Si(110) surface with all other surface sites capped by H, reaction AsCl3(g) → AsCl2* + Cl* (dissociative adsorption) at two bonded surface atoms (bare Si and bare Si), 1.25 nm² cell by r2SCAN+rVV10 => d(As-Si) of the new bond, product 2.48 Å, d(Cl-Si) of the new bond, product 2.08 Å